First-principles data

4H-carborundum (P6_3mc, hexagonal), Mg_Si, 4H polytype, charge +1, spin 3/2, on the quasi-cubic site of Si, about C3v symmetry, nucleus: C with 4 Si at 1.90 to 1.92 Å, 3.15 Å from the atom with the most spin
functional: HSE
isotropic ¹³C hyperfine coupling a: 2.08 MHz
axial ¹³C hyperfine coupling b (A∥ = a + 2b): -0.90 MHz
net spin on the atom (in its Voronoi cell): 0.059 electrons
net s spin on the atom (in its PAW sphere): 0.002 electrons
net p spin on the atom (in its PAW sphere): 0.037 electrons